DFT results

We ran HSE06 + SOC on electrons in Ba5Hf4S13 (I4/mmm) and found that its largest ratio of power factor to scattering time at room temperature is 5.0 ×10¹⁰ W/(m K² s), its largest ratio of power factor to scattering time at 600 K is 11 ×10¹⁰ W/(m K² s) and its largest ratio of power factor to scattering time at 900 K is 19 ×10¹⁰ W/(m K² s). When conduction-band electrons in Al5C3N (P63/mmc) is calculated with HSE06 + SOC, the largest ratio of power factor to scattering time at room temperature is 8.9 ×10¹⁰ W/(m K² s), the largest ratio of power factor to scattering time at 600 K is 26 ×10¹⁰ W/(m K² s) and the largest ratio of power factor to scattering time at 900 K is 45 ×10¹⁰ W/(m K² s).